DFT results

* pristine (111) facet of Cu, ordered monolayer of the alkyne C6H10 (R-C≡CH → RCC* + ½ H2, R = butyl), 5.21 molecules per nm², 2 per cell: optB88-vdW on rev-vdW-DF2 geometries (remark: not checked against measurements) reaction energy per molecule (from the uncoated surface and the gas, negative if favourable) -0.99 eV
* clean α-Al2O3(0001) surface, ordered monolayer of the phosphonic acid C11H25O4P (R-PO(OH)2 → RPO3H* + H*, R = 11-hydroxyundecyl, H* on a surface anion), 5.11 molecules per nm², 1 per cell: BEEF-vdW on rev-vdW-DF2 geometries (remark: not checked against measurements; protons moved, so the layer isn't quite the equation's product; includes a rearrangement of the surface) reaction energy per molecule (from the uncoated surface and the gas, negative if favourable) -3.41 eV
* bare Ru(0001), ordered monolayer of the phosphonic acid C11H25O3P (R-PO(OH)2 → RPO3H* + ½ H2, R = undecyl), 3.17 molecules per nm², 1 per cell: optB88-vdW on rev-vdW-DF2 geometries (remark: not checked against measurements) reaction energy per molecule (from the uncoated surface and the gas, negative if favourable) -3.20 eV
* bare TiN(100), ordered monolayer of the phosphonic acid C4H11O3P (R-PO(OH)2 → RPO3* + H2, R = butyl), 4.48 molecules per nm², 2 per cell: BEEF-vdW on rev-vdW-DF2 geometries (remark: not checked against measurements) reaction energy per molecule (from the uncoated surface and the gas, negative if favourable) -2.42 eV, work function of the uncoated surface 3.14 eV
* bare monoclinic HfO2(-111), ordered monolayer of the carboxylic acid C12H24O2 (R-COOH → RCOO* + H*, R = undecyl, H* on a surface anion), 2.29 molecules per nm², 1 per cell: r2SCAN+rVV10 on rev-vdW-DF2 geometries (remark: not checked against measurements) reaction energy per molecule (from the uncoated surface and the gas, negative if favourable) -3.61 eV
* adsorbate-free AlN(10-10), ordered monolayer of the thiol C12H26S (R-SH → RS* + H*, R = dodecyl, H* on a surface anion), 4.32 molecules per nm², 2 per cell: r2SCAN+rVV10 on rev-vdW-DF2 geometries (remark: not checked against measurements) reaction energy per molecule (from the uncoated surface and the gas, negative if favourable) -4.08 eV
* pristine (110) facet of W, ordered monolayer of the phosphonic acid C8H19O3P (R-PO(OH)2 → RPO3* + H2, R = octyl), 4.72 molecules per nm², 1 per cell: optB88-vdW on rev-vdW-DF2 geometries (remark: not checked against measurements) reaction energy per molecule (from the uncoated surface and the gas, negative if favourable) -4.39 eV
* pristine (110) facet of Mo, ordered monolayer of the phosphonic acid C12H27O3P (R-PO(OH)2 → RPO3H* + ½ H2, R = dodecyl), 4.09 molecules per nm², 2 per cell: r2SCAN+rVV10 on rev-vdW-DF2 geometries (remark: not checked against measurements) reaction energy per molecule (from the uncoated surface and the gas, negative if favourable) -3.87 eV, work function of the uncoated surface 4.77 eV
* (2×1)-reconstructed Si(100) surface with each dimer atom capped by a single H, ordered monolayer of the alkyne C6H10 (Si-H* + R-C≡CH → Si-CH=CHR*, R = butyl), 3.38 molecules per nm², 2 per cell: rev-vdW-DF2 (remark: not checked against measurements) reaction energy per molecule (from the uncoated surface and the gas, negative if favourable) -2.31 eV, reaction energy per area (from the uncoated surface and the gas, negative if favourable) -7.8 eV/nm²
* bare (101)-oriented anatase TiO2 substrate, ordered monolayer of the sulfonic acid C4H10O3S (R-SO3H → RSO3* + H*, R = butyl, H* on a surface anion), 2.58 molecules per nm², 1 per cell: BEEF-vdW on rev-vdW-DF2 geometries (remark: not checked against measurements) reaction energy per molecule (from the uncoated surface and the gas, negative if favourable) -1.60 eV